First-principles data

a-Hf0.5Zr0.5O2/a-SiO2 interface with a nearby oxygen vacancy (0.3 Å into the amorphous Hf0.5Zr0.5O2 from interface 1, at a site bonded to 1 Si + 1 Zr) was studied in HSE06 hybrid DFT (remark: one site in one model; a metastable level; a lower structure may be missing; this method missed its lab check; includes rebonding), where its charge transition level above the a-Hf0.5Zr0.5O2 VBM for +1 → +2, at the fixed geometry of the initial charge state equals -0.03 eV, its E_relax after vertical transition (+1 → +2) equals 4.13 eV and its ΔQ between the relaxed geometries of charge states +2 and +1 equals 12.2 amu^½ Å.